1. clean rutile TiO2 (110) surface, ordered monolayer of the carboxylic acid C12H24O3 (R-COOH → RCOO* + H*, R = 11-hydroxyundecyl, H* on a surface anion), 3.49 molecules per nm², 2 per cell: optB88-vdW on rev-vdW-DF2 geometries (remark: this kind of calculation missed its lab check; sensitive to the slab's thickness; such changes were mostly too negative) change in work function on coating (the step in the vacuum level, with no band bending) -1.01 eV
2. bare Pd(111), surface Pd atom (bonded to 9 Pd, and to C of the adsorbate; 0.1 Å above the adsorbate-free surface's top heavy atom) beside the adsorbed product of the step ZnEt2 → ZnEt* + Et*, coverage 0.95 per nm²: PBEsol ΔSCF on r2SCAN+rVV10 geometries (remark: its lab check passed, but had no case like this; the product may have lower forms) core-level Pd 3d5/2 binding energy (from the Fermi level, calibrated to one measured line) 335.83 eV, core-level Pd 3d5/2 binding-energy shift (relative to the substrate's own line) 0.74 eV
3. alpha-quartz SiO2 [P3221], Mg on Si's site next to P on Si's site, net spin 1 μB at charge +2 and 0 μB at charge +1: DD-r2SCAN (remark: it has rearranged away from the named sites; such values missed their lab check) vertical emission energy if radiative (electron capture at charge +2) 6.36 eV, vertical photoionization energy (electron release from charge +1) 9.86 eV, vertical emission energy if radiative (hole capture at charge +1) 0.72 eV, vertical photoionization energy (hole release from charge +2) 4.22 eV
4. gallium(III) nitride, Mn–H defect pair (Mn_Ga–H_i), charge +1, spin 2, about Cs symmetry, nucleus: Ga with 4 N at 1.91 to 1.99 Å and 1 Mn at 2.72 Å, 2.72 Å from the atom with the most spin, mean of 2 alike: r2SCAN on HSE06 geometries quadrupole coupling eQVzz/h of ⁶⁹Ga -20.1 MHz, net spin on the atom (in its Voronoi cell) 0.006 electrons